Calculated properties

Task: estimate the DFT (r2SCAN) result for Ni_Al (next to 3 P and 1 Sb) in Ga3AlP3Sb in P3m1 (site fraction 1/6) (remark: doubtful: the moment doesn't fit the electron count, so bands are partly filled on this k-mesh).
Answer: calculated E_gap (HOMO-LUMO) 0.000 eV

Task: estimate the DFT-PBEsol result for Zn_Co (next to 4 Co and 4 Ir) in IrCo2Ga in F-43m (site fraction 1/16).
Answer: energy of substitution -0.59 eV

Task: estimate the DFT (r2SCAN) result for the (110) surface of LuAg4 in I4/m (9.4 Å film).
Answer: mean NN distance 2.893 Å, distance between the top and bottom atomic planes of the slab 8.391 Å and shortest nearest-neighbor distance 2.876 Å

Task: estimate the DFT-PBEsol result for Ni2ZrGe2 in P4/nmm.
Answer: cell volume per atom 14.4 Å³/atom